Simulation summary

Task: estimate the r²SCAN result for sulvanite-type Cu$_{3}$NbTe$_{4}$ (elements: metals) (remark: another defect is cheaper).
Answer: ΔE for the lowest-energy site swap of two unlike atoms 2.89 eV

Task: estimate the r²SCAN result for Ni2Cd3Si in Fd-3m (elements: metals).
Answer: ΔE for the lowest-energy site swap of two unlike atoms 1.48 eV